Simulation summary

r²SCAN run on BaAg₂In in #194 finished: reflectance at a wavelength of 450 nm = 42 %, reflectance at a wavelength of 550 nm = 64 %, reflectance at a wavelength of 633 nm = 59 %, reflectance at a wavelength of 650 nm = 57 %
r²SCAN run on Mg₄Al₅ in #194 finished: reflectance at a wavelength of 450 nm = 77 %, reflectance at a wavelength of 550 nm = 79 %, reflectance at a wavelength of 633 nm = 80 %, reflectance at a wavelength of 650 nm = 79 %
r²SCAN run on ZrNbIn₂ in #123 finished: reflectance at a wavelength of 450 nm = 44 %, reflectance at a wavelength of 550 nm = 45 %, reflectance at a wavelength of 633 nm = 49 %, reflectance at a wavelength of 650 nm = 49 %
r2SCAN+rVV10 run on Sn2GeTe3 in Immm finished: reflectance at a wavelength of 450 nm = 77 %, reflectance at a wavelength of 550 nm = 70 %, reflectance at a wavelength of 633 nm = 79 %, reflectance at a wavelength of 650 nm = 79 %
r²SCAN run on MoCrGa in #107 finished: reflectance at a wavelength of 450 nm = 52 %, reflectance at a wavelength of 550 nm = 56 %, reflectance at a wavelength of 633 nm = 56 %, reflectance at a wavelength of 650 nm = 56 %
r²SCAN run on SrPdPt2Ge2 in P-3m1 finished: reflectance at a wavelength of 450 nm = 47 %, reflectance at a wavelength of 550 nm = 59 %, reflectance at a wavelength of 633 nm = 59 %, reflectance at a wavelength of 650 nm = 60 %
r²SCAN run on SrAg₈In₄ in #139 finished: reflectance at a wavelength of 450 nm = 68 %, reflectance at a wavelength of 550 nm = 73 %, reflectance at a wavelength of 633 nm = 78 %, reflectance at a wavelength of 650 nm = 78 %
r²SCAN run on Ta₅Ge₃B in #193 finished: reflectance at a wavelength of 450 nm = 49 %, reflectance at a wavelength of 550 nm = 53 %, reflectance at a wavelength of 633 nm = 55 %, reflectance at a wavelength of 650 nm = 56 %
r²SCAN run on Y3Pd2Ga4 in C2/m finished: reflectance at a wavelength of 450 nm = 40 %, reflectance at a wavelength of 550 nm = 52 %, reflectance at a wavelength of 633 nm = 60 %, reflectance at a wavelength of 650 nm = 59 %
r²SCAN run on HfNb₂Ga in #63 finished: reflectance at a wavelength of 450 nm = 50 %, reflectance at a wavelength of 550 nm = 59 %, reflectance at a wavelength of 633 nm = 60 %, reflectance at a wavelength of 650 nm = 60 %
r²SCAN run on SrAg₂In in #62 finished: reflectance at a wavelength of 450 nm = 64 %, reflectance at a wavelength of 550 nm = 64 %, reflectance at a wavelength of 633 nm = 62 %, reflectance at a wavelength of 650 nm = 62 %
r²SCAN run on LiRuO4 in Cmcm finished: reflectance at a wavelength of 450 nm = 25 %, reflectance at a wavelength of 550 nm = 20 %, reflectance at a wavelength of 633 nm = 19 %, reflectance at a wavelength of 650 nm = 18 %
r²SCAN run on Zn₅Ga₂ in #72 finished: reflectance at a wavelength of 450 nm = 84 %, reflectance at a wavelength of 550 nm = 84 %, reflectance at a wavelength of 633 nm = 85 %, reflectance at a wavelength of 650 nm = 85 %
r²SCAN run on LaPt₅Ga₂ in #71 finished: reflectance at a wavelength of 450 nm = 57 %, reflectance at a wavelength of 550 nm = 58 %, reflectance at a wavelength of 633 nm = 56 %, reflectance at a wavelength of 650 nm = 56 %
r²SCAN run on Ca₂PtIn₈ in #123 finished: reflectance at a wavelength of 450 nm = 72 %, reflectance at a wavelength of 550 nm = 74 %, reflectance at a wavelength of 633 nm = 76 %, reflectance at a wavelength of 650 nm = 76 %
r²SCAN run on Pd₅Ag₆ in #12 finished: reflectance at a wavelength of 450 nm = 54 %, reflectance at a wavelength of 550 nm = 55 %, reflectance at a wavelength of 633 nm = 59 %, reflectance at a wavelength of 650 nm = 59 %